First-principles data

Task: estimate the HSE06 hybrid DFT result for LiY3 (P63/mmc).
Answer: heat of formation 0.2 eV per atom